Calculated properties

Fe6CoGe [#123] / r2SCAN meta-GGA / theoretical band gap 0.00 eV
Ta3VRu2 [#65] / r2SCAN meta-GGA / energy of formation -0.39 eV per atom